Calculated properties

formula & case & functional & remark & result \\
\hline
single Zn adatom at a close-packed step of fcc Co(100) & - & transition-state theory on RPBE & the same calculation in r2SCAN+rVV10 missed its lab check on barriers & ledge-diffusion hop rate per path along the step bottom at 25 °C 3.8e+08 s⁻¹; ledge-diffusion hop rate per path along the step bottom at 100 °C 2.3e+09 s⁻¹; ledge-diffusion hop rate per path along the step bottom at 250 °C 1.8e+10 s⁻¹; ledge-diffusion hop rate per path along the step bottom at 400 °C 5.6e+10 s⁻¹ \\
clean Mo(100) + 10.1 N/nm² & recoil ejection of Mo from the surface, outward kick perpendicular to the surface on the Mo atom (9 Mo-Mo plus 4 Mo-N surface bonds, 0.25 Å below the top atom), 0.79 nm² supercell at 0 K, one trajectory after 7.634 eV recoil & r2SCAN molecular dynamics & - & restoring force on Mo at 14.73 fs 3.02 eV/Å; restoring force on Mo at 27.81 fs 3.29 eV/Å; restoring force on Mo at 47.46 fs 3.24 eV/Å; restoring force on Mo at 69.92 fs 1.88 eV/Å; restoring force on Mo at 97.99 fs 1.01 eV/Å; restoring force on Mo at 131.67 fs 0.62 eV/Å \\
diffusion of the pair of substitutional S and a vacancy on Al sites along the Σ3 (111)[1$\bar{1}$0] symmetric tilt grain boundary in CsCl-type RuAl & - & PBEsol & not checked against measurements; the defect's lowest form includes an antisite, and might come apart; not relaxed in its magnetic state & segregation energy of the defect from the RuAl lattice interior (negative = trapped at the boundary) -1.63 eV \\
gas-phase abstraction pathway from Al(CH$_{3}$)$_{2}$Cl + GeH$_{3}$ to Al(CH$_{3}$)$_{2}$ + GeH$_{3}$Cl & - & collision-limit rate theory on PW6B95-D3(BJ)//ωB97X-D3(BJ) & no saddle was found, and the real rate may be far lower & common logarithm of an upper bound on the second-order rate coefficient in cm³ molecule⁻¹ s⁻¹ at 100 °C in the infinite-pressure limit -23.8; common logarithm of an upper bound on the second-order rate coefficient in cm³ molecule⁻¹ s⁻¹ at 200 °C in the infinite-pressure limit -20.8; common logarithm of an upper bound on the second-order rate coefficient in cm³ molecule⁻¹ s⁻¹ at 300 °C in the infinite-pressure limit -18.8; common logarithm of an upper bound on the second-order rate coefficient in cm³ molecule⁻¹ s⁻¹ at 400 °C in the infinite-pressure limit -17.3 \\
reaction [Sr(C$_{2}$HO$_{4}$)(H$_{2}$O)$_{6}$]⁺(aq) ⇌ [Sr(C$_{2}$O$_{4}$)(H$_{2}$O)$_{6}$](aq) + H⁺(aq) & ligand, in any protonation state: oxalate & ωB97M-V/SMD//B3LYP-D4 with no outer waters and a literature proton hydration energy & this method missed its lab check; the method's mean absolute error on like measurements is 4.1 log units & acid dissociation exponent at 25 °C 3.5; standard Gibbs free energy change for the reaction at 25 °C 19.8 kJ/mol \\
5-atom magnesium cluster supported on monolayer PtSe$_{2}$ in the 1T phase & energetically best arrangement flat on the substrate & r2SCAN+rVV10 & the flat form isn't level & shortest Mg-Mg distance in the cluster 2.88 Å; d$_{min}$ to surface Se 2.53 Å; Q$_{Bader}$ of the cluster 4.46 e; sum of the Hirshfeld spin moments of the cluster atoms 0.0 μB; cluster–substrate binding energy excluding the relaxation of the detached cluster (positive = bound) 4.79 eV \\
wurtzite GaN with Be on 16.7% of the cation sites and Hf on 16.7% of the cation sites & stress-free, one quasi-random Ga32Be8Hf8N48 cell, lowest unconstrained path found for polarization reversal in 48 formula units & r2SCAN & not checked against measurements & polarization switching barrier 68.4 meV per formula unit \\
m-HfO$_{2}$ & W–vacancy complex (W$_{Hf}$–Va$_{O}$), O site, CN = 4 (Hf), d$_{avg}$ = 2.20 Å, M = 1 μB (q = +1), 2 μB (q = 0) & DD-r2SCAN & such values missed their lab check & E$_{em}$^vert (e⁻ capture, initial q = +1) 1.61 eV; vertical defect-to-conduction-band transition energy, initial charge 0 3.37 eV \\
GaN & P–vacancy complex (P$_{N}$–Va$_{Ga}$), charge state -3, Cs symmetry & r2SCAN & - & average P–Ga bond length over 3 bonds to the defect P 2.234 Å; total spin moment m$_{spin}$ 0 μB \\
CH$_{2}$OH(ads) → CHOH(ads) + H(ads) on HfSi(210) (Si termination, b < c < a setting) & - & optB88-vdW//rev-vdW-DF2 & not checked against measurements & reaction energy at infinite separation of the adsorbed species 0.00 eV \\
a single H adatom on bare NiSi(010), in the setting Pnma, whose b is the shortest axis & - & RPBE & the same calculation in r2SCAN+rVV10 missed its lab check on barriers; probably depends on the cell's size; the thin slab distorts; the surface is metastable, as it has a lower form & surface migration energy by the hopping mechanism, easiest direction 0.710 eV; adatom migration barrier for hopping in the second most favorable direction 0.751 eV \\
elementary step NiCl$_{2}$* → NiCl* + Cl* on the Si termination of NiSi$_{2}$(111) at 7.8 nm⁻² H precoverage & supercell area of 1.15 nm² & optB88-vdW//rev-vdW-DF2 & the same calculation in rev-vdW-DF2 missed its lab check on clean surfaces' barriers; an adsorbed state may be short-lived; the layer rearranges into a higher form than its reference, and a lower one may exist & reverse barrier height, E$_{b}$,rev, from products at infinite separation on the surface 0.86 eV \\